Simulation summary

With HSE06, we obtain for Li5AlO4 (space group P2/m) a mean distance from the Al site to its 6 nearest neighbours of 1.987 Å.
With r2SCAN, we obtain for AlTaO4 (space group P2/c) a mean distance from the Al site to its 6 nearest neighbours of 1.916 Å.
With r2SCAN, we obtain for ordered Al0.5In0.5F2 (space group C2/c) a mean distance from the Al site to its 6 nearest neighbours of 1.815 Å.
With PBEsol, we obtain for BiAlTe3 (space group P2_1/m) a mean distance from the Al site to its 6 nearest neighbours of 2.820 Å.
Calculations on Al2C3 (space group C2/m) with r2SCAN yield a mean distance from the Al site to its 6 nearest neighbours of 2.203 Å.
Calculations on K2AcAlSe4 (space group P2/m) with r2SCAN yield a mean distance from the Al site to its 6 nearest neighbours of 2.729 Å.
With rVV10, we obtain for Al2AsPSe8 (space group C2) a mean distance from the Al site to its 6 nearest neighbours of 2.747 Å.
Calculations on Al6AsP2Sb3 (space group C2/m) with r2SCAN yield a mean distance from the Al site to its 6 nearest neighbours of 2.723 Å.
Calculations on AgAlTe2O8 (space group C2/m) with r2SCAN yield a mean distance from the Al site to its 6 nearest neighbours of 1.901 Å.